Simulation summary

Calculations on CaLa2Cu [P4mm, tetragonal] with DFT (PBEsol) yield a Debye temperature from elastic constants of 203.5 K. Calculations on Ga3AlPSb3 [Pmm2] with DFT (PBEsol) yield a Debye temperature from elastic constants of 288.8 K. Calculations on ZrTaSn2S8 [C2/m] with DFT (PBEsol) yield a Debye temperature from elastic constants of 256.5 K. With HSE06 hybrid DFT, we obtain for TiRu2Ni [P4/mmm, tetragonal] a Debye temperature from elastic constants of 476.5 K. Calculations on Cs4TeSeS4 [Cm] with PET-OMat-S (machine-learned potential) yield a Debye temperature from elastic constants of 119.3 K. Calculations on NaSe2F2 [C2/m, monoclinic] with DFT-LDA yield a Debye temperature from elastic constants of 244.5 K. Calculations on Ta3TiC2 [P-3m1, trigonal] with MACE-MPA-0 (machine-learned potential) yield a Debye temperature from elastic constants of 400.5 K. With PET-MAD-S 1.6 (machine-learned potential), we obtain for InAl3AsSb3 [Pm, monoclinic] a Debye temperature from elastic constants of 258.3 K. Calculations on TiNbFe [Imma] with DFT (PBEsol) yield a Debye temperature from elastic constants of 403.3 K. Calculations on CaTa2O6 (calcium metatantalate) [P-31m, trigonal] with DFT-LDA yield a Debye temperature from elastic constants of 401.8 K. Calculations on NbWMo4 [Cmmm] with DFT (PBEsol) yield a Debye temperature from elastic constants of 428.9 K. With HISS, we obtain for NbRu2Cu [P4/mmm, tetragonal] a Debye temperature from elastic constants of 446.9 K. With DFT (PBEsol), we obtain for MnIrCoGe [F-43m, cubic] a Debye temperature from elastic constants of 351.5 K. With DFT (PBEsol), we obtain for TaFeCoPb [F-43m, cubic] a Debye temperature from elastic constants of 299.4 K. With r2SCAN meta-GGA, we obtain for PtIr2 [P-3m1, trigonal] a Debye temperature from elastic constants of 369.2 K. With DFT (PBEsol), we obtain for CsBrF2 [R-3m, rhombohedral] a Debye temperature from elastic constants of 151.7 K.